First-principles data

With hybrid DFT (HSE06), we obtain for an added Mg atom (bonded to 4 O at 1.93 to 2.02 Å; 4.1 Å into the amorphous InGaZnO4 from the interface) at Mg on Ga's site with added H (charge 0; 3.3 Å into the amorphous InGaZnO4 from the interface) in a stack of atomistic model 2 of the all-amorphous SiO2-on-InGaZnO4 stack (remark: one small model of the interface) a q_IAO(Mg) in the ground state of 1.66 e.